Calculated properties

The recoil ejection of Cl from the surface of 2D MoS₂ (one layer) with added Cl at 2.9 nm⁻² (kick along the outward normal to the Cl atom, which has 2 Cl-Mo bonds to the surface and lies 4.29 Å below the highest atom, 1.40 nm² cell at 0 K) was studied in r2SCAN molecular dynamics (remark: not checked against measurements; it passes close to another atom), where its recoil energy threshold equals 4.66 eV and its recoil threshold in units of the frozen-atom removal energy equals 1.34.
The recoil ejection of HfF from the surface of m-HfO₂(-111) bearing 2.3 nm⁻² terminal and 2.3 nm⁻² bridging OH, then with F substituted for OH at 3.1 nm⁻² (kick along the outward normal to the group HfF as a whole with ligands that it shared with its neighbours, which has 6 Hf-O and 1 F-Hf bonds to the surface and whose Hf lies 2.01 Å below the highest atom, 1.31 nm² cell at 0 K) was studied in r2SCAN molecular dynamics (remark: not checked against measurements; may be off, as the trajectory didn't conserve energy well; it passes close to another atom; a weaker kick sends it skimming sideways, and might free it in the end; the threshold for a recoil of one of its atoms alone could be quite different), where its threshold recoil energy at which the Hf leaves as HfFO(OH) equals 19.6 eV.
The recoil ejection of Mo from the surface of adsorbate-free Mo(211) (kick along the outward normal to the Mo atom, which has 12 Mo-Mo bonds to the surface and lies 1.05 Å below the highest atom, 0.97 nm² cell at 0 K) was studied in r2SCAN molecular dynamics (remark: this method missed its lab check on differences between elements' cohesive energies), where its recoil energy threshold equals 8.89 eV and its recoil threshold in units of the frozen-atom removal energy equals 1.07.
The recoil ejection of SiHO from the surface of Si₀.₅Ge₀.₅(100)-2×1:H (one per dimer atom) + O (3.3 per nm²) (kick along the outward normal to the group SiHO as a whole with ligands that it shared with its neighbours, which has 1 Si-Ge, 1 Si-O and 1 O-Si bonds to the surface and whose Si lies 1.36 Å below the highest atom, 1.22 nm² cell at 0 K) was studied in r2SCAN molecular dynamics (remark: not checked against measurements; the threshold for a recoil of one of its atoms alone could be quite different), where its recoil energy threshold equals 11.5 eV and its recoil threshold in units of the frozen-atom removal energy equals 1.19.